{"formula": "elemental silver", "sg": "Fm-3m, No. 225", "case": "tensile loading in the [111] direction, uniaxial stress state", "xc": "GGA-PBEsol", "remark": "past the first instability in r2SCAN", "true tensile stress (at 25% tensile strain) [GPa]": 14.5, "true tensile stress (at 27.5% tensile strain) [GPa]": 13.6}
{"formula": "titanium mononitride", "sg": "Fm-3m, No. 225", "case": "step B, running along a close-packed row and exposing a triangular microfacet, on the titanium-terminated (111) surface, single-height unreconstructed steps separated by 11.2 Å terraces on (553), edge termination ranked second in stability by PBEsol at the centre of the chemical potential window, lowest coordination number 2 on Ti, 0.33 N atoms missing per period with respect to bulk and terraces, evaluated at the Ti site having 2 neighbours out to 2.53 Å", "xc": "GGA-PBEsol", "outward displacement from the bulk site (normal to the vicinal surface) [Å]": -0.23, "mean change in its bond lengths from the bulk [%]": -6.0, "centre of its occupied d states (relative to the Fermi level) [eV]": -2.00}
{"formula": "pristine Ta(110)", "case": "surface Ta atom (bonded to 10 Ta, and to N of the adsorbate; 0.2 Å above the adsorbate-free surface's top heavy atom; one of 2 alike) beside intact adsorbed HfCp(NMe2)3, adsorption density 0.81 nm⁻²", "xc": "r2SCAN on r2SCAN+rVV10 geometries", "remark": "partly dissociated, with a bond stretched by over 18%", "Bader charge of Ta (ground state) [e]": 0.14, "Bader charge of Ta (with the core hole, counting its charge) [e]": -0.61, "range of the initial-state Ta 4f7/2 shifts over the like atoms (highest less lowest) [eV]": 0.27}
{"formula": "bare Cu(111)", "case": "ordered monolayer of the carboxylic acid C8H8O2 (R-COOH → RCOO* + ½ H2, R = benzyl), 3.64 molecules per nm², 1 per cell", "xc": "rev-vdW-DF2", "remark": "this kind of calculation missed its lab check", "monolayer thickness (from the uncoated surface's top atom to the molecules', not counting H) [Å]": 6.7}